Calculated properties

[DFT-r2SCAN] rhombohedral BePO3F (space group R3, No. 146): electronic permittivity = 1.76, lowest optical vibration at Γ = 80 cm⁻¹, highest vibration at Γ, with the longitudinal shift = 1368 cm⁻¹
[DFT-r2SCAN] triclinic PbNb(BF4)F6 (space group P1, No. 1): electronic permittivity = 2.39
[DFT-r2SCAN] orthorhombic bismuth chloride (space group Pnma, No. 62): electronic permittivity = 4.50
[DFT-r2SCAN] GeAs2Te4 (space group R-3m): electronic permittivity = 66.26
[DFT-r2SCAN] NaC4N3 (space group P-1): electronic permittivity = 2.40, lowest optical vibration at Γ = 50 cm⁻¹, highest vibration at Γ, with the longitudinal shift = 2304 cm⁻¹
[DFT-r2SCAN] orthorhombic AgNCl (space group Fddd, No. 70): electronic permittivity = 3.13
[DFT-r2SCAN] monoclinic Pb3(CO3)2F2 (space group C2, No. 5): electronic permittivity = 3.68
[DFT-PBEsol] rhombohedral GdLuO3 (space group R3c, No. 161): electronic permittivity = 4.58, lowest optical vibration at Γ = 112 cm⁻¹, highest vibration at Γ, with the longitudinal shift = 599 cm⁻¹